DFT results

GeSi₂ in P3m1, neutral V(Ge) defect (next to 4 Ge), 48-atom cell; PBEsol; mean outward shift of the defect site's first shell of neighbours: -0.370 Å; largest shift of a host atom: 0.411 Å
ScB₂N₃ in C2/m, (100) surface, 10.6 Å film; PBE; ionization potential: 4.35 eV
Heusler LuCu₂In, (110) surface, 4.6 Å film; PET-OMat-S (machine-learned potential); surface energy: 1.12 J/m²
stannite Cu₂CdGeSe₄, (100) surface, 14.3 Å film; HSE06; ionization potential: 6.16 eV
ordered W₀.₅Mo₀.₅P₁.₅As₀.₅ in Cm, Se(As) defect, 16.7% Se; PBE; lattice constant a: 8.691 Å; lattice constant b: 3.230 Å; lattice constant c: 7.559 Å; mean distance from the doped site to its 6 nearest neighbours: 2.592 Å; change in volume per atom: 0.331 %
Na6AuCuO4 in Cmmm; RPBE; calculated widest gap near the Fermi level: 1.574 eV; calculated gap between filled and empty levels: 1.574 eV
GeSi9 in I-4; PBEsol; calculated widest gap near the Fermi level: 0.475 eV; calculated gap between filled and empty levels: 0.475 eV
ordered W₀.₅Mo₀.₅S₂ in R3m, neutral V(W) defect, 24-atom cell, from the pure elements; PBE+D3(BJ); formation energy: 6.41 eV
Na3Sb in Cmcm, neutral Sb interstitial, under -1.2% of biaxial strain in the (11-20) plane, 32-atom cell; PBE0 (remark: doubtful); net spin moment of the cell: 1 μB
KLaHf2O6 in Imm2, (100) surface, 11.7 Å film; HSEsol; calculated smallest direct gap: 5.322 eV
ordered Ge₀.₅Si₀.₅O₂ in C222₁; HSE06@PBE; calculated band gap: 6.12 eV
Ga₂PN in P4̄m2; PET-OMAD-S (machine-learned potential); volume: 15.3 Å³ per atom
GaN, (101̄0) surface, 5.6 Å film; CHGNet 0.3.0 (machine-learned potential); surface energy: 0.97 J/m²
InBi in P4/nmm, (001) surface, 19.5 Å film; PBE; work function: 4.11 eV
Cd₃F₂Br₄ in I4/mmm; LAK (remark: doubtful: it includes the strain energy of another functional's geometry); formation energy: -1.57 eV per atom
In5P3As2 in Imm2, (100) surface, 4.3 Å film; PBE; surface energy: 0.43 J/m²
GeSiN2O in Cc, (010) surface, 8.5 Å film; LDA; ionization potential: 6.77 eV
AlCu in C2/m, (100) surface, 7.6 Å film; r2SCAN; density of states within about 0.2 eV of the Fermi level: 0.415 states/eV per atom
NbMoCN in P3m1, neutral V(Nb) defect, 36-atom cell; PBEsol; mean outward shift of the defect site's first shell of neighbours: 0.059 Å; largest shift of a host atom: 0.087 Å
orthorhombic CsPbBr₃, (010) surface, 6.8 Å film; revTPSS; electron affinity: 2.21 eV
C15 ScIr2 in Fd-3m, Pt substituting for Ir, 25% Pt; PBE; density of states within about 0.4 eV of the Fermi level: 0.847 states/eV per atom
NbNiSi in F4̄3m, (110) surface, 4.0 Å film; PBE; work function: 4.30 eV
beta-GaSe in P6₃/mmc; r2SCAN+D4; hole mass (harmonic mean over directions): 0.273 m_e [experiment: hole mass 0.8 m_e (hexagonal, in the basal plane)]
ZrTa₄C₅ in C2/m; PBEsol; lattice constant a: 10.51 Å; lattice constant b: 3.167 Å; lattice constant c: 7.763 Å; density: 12.93 g/cm³; mean distance to the nearest neighbour: 2.217 Å; β of the conventional cell: 119.5 °